Computed values

Compound  Space group  Theory  Energy separation between the two highest valence bands [eV]
SrAc2H4S2  I4/mmm, no. 139  r2SCAN  0.83
cubic MoF6  -  r2SCAN+rVV10  0.00
La6Ge2RuS14  P3  r2SCAN  0.00
HgGe(PO4)2  C2/m, no. 12  r2SCAN  0.62
Li2PbBeO4  I-4, no. 82  r2SCAN  0.00
CsLa(SeO4)2  P-3, no. 147  r2SCAN  0.00
Rb2MgAt4  I4/mmm, no. 139  r2SCAN+rVV10  0.00
SrPb2US6  R3  r2SCAN+rVV10  0.08
K3Ca2PaS6  C2/m  r2SCAN+rVV10  0.05
Cs2PdAs2  Cmcm, no. 63  r2SCAN+rVV10  0.00
KNb3O6(TeO3)2  Pbcm, no. 57  r2SCAN  0.00
Cs2Li2CdF6  C2/m, no. 12  r2SCAN  0.02
InNbB2O6  Pmn21, no. 31  r2SCAN  0.13
Ba2OClF  P3m1, no. 156  r2SCAN+rVV10  0.10
Li2US4  Imma, no. 74  r2SCAN  0.00
ZnIn2GeO6  R3  r2SCAN  0.00